DFT results

| Crystal | Symmetry | Method | Remark | Result | observed |
|---|---|---|---|---|---|
| tetragonal AgCd2GaSe4 | I-4 | DFT-PBEsol | - | theoretical energy gap 0.2 eV | AgCd2GaSe4 (phase not stated): band gap 1.7 eV (293 K, approximate value) |
| trigonal TiNbSi3C5 | P3m1 | DFT (r2SCAN) | - | crystal density 4.048 g/cm³; mean nearest-neighbour (NN) spacing 1.928 Å; unit-cell parameter a 3.180 Å; cell parameter along the c axis 13.35 Å; mean distance d_avg of the 4 nearest atoms from the Nb site 2.064 Å | - |
| tetragonal Zn2SnSiN4 | I-4 | DFT (LDA) | without LO-TO splitting | highest optical phonon frequency at Γ 791 cm-1 | - |
| CaAgLaGa | F-43m | OFR2 | - | heat of formation -0.4 eV per atom | - |